DFT results

tetragonal Ca₂LaLiO₁₂Ti₄ (I4/mmm, tetragonal)
functional: SevenNet-l3i5 (machine-learned potential)
remark: without LO-TO splitting
top zone-centre optical mode: 838 cm^-1